Calculated properties

With HSE06 on r2SCAN geometries, we obtain for the recoil ejection of SO2 from the surface of monolayer of MoS2, then modified (S replaced by 2 O: 5.7 per nm²) (SO2 with 2 S-O bonds to the surface given a translational kick straight out along the normal, its S starting 0.71 Å under the highest atom, in a 1.40 nm² cell at 0 K) (remark: not checked against measurements) an unrelaxed removal energy of neutral SO2 (all atoms fixed) of 4.49 eV. With PBEsol on r2SCAN geometries, we obtain for the recoil ejection of SiBr3 from the surface of pristine Si(100) in the p(2×2) buckled-dimer reconstruction after an uptake of 10.2 Br atoms nm⁻² (1.18 nm² cell, 0 K, initial velocity along the outward normal given to the whole SiBr3 unit, which is anchored by 1 Si-Si bond and whose Si sits 1.15 Å below the top atom) (remark: the same calculation in r2SCAN missed its lab check on differences between elements' cohesive energies) an unrelaxed removal energy of neutral SiBr3 (all atoms fixed) of 2.44 eV. Calculations on the recoil ejection of Ge from the surface of pristine Ge(100) in the p(2×2) buckled-dimer reconstruction after an uptake of 0.8 O atoms nm⁻² (0 K, 1.28 nm² cell, Ge kicked outward along the normal, 2 Ge-Ge and 1 Ge-O bonds to the surface, 0.07 Å below the topmost atom) with r2SCAN meta-GGA (remark: this method missed its lab check on differences between elements' cohesive energies) yield an energy to remove a neutral Ge atom to infinity without relaxation of 5.76 eV. With RPBE on r2SCAN geometries, we obtain for the recoil ejection of Al(OH) from the surface of hydroxylated α-Al2O3(1-102), with 4.1 terminal OH and 4.1 bridging OH per nm² (Al(OH) with 5 Al-O bonds to the surface given a translational kick straight out along the normal, its Al starting 2.26 Å under the highest atom, in a 1.22 nm² cell at 0 K) (remark: not checked against measurements) an unrelaxed removal energy of neutral Al(OH) (all atoms fixed) of 10.49 eV.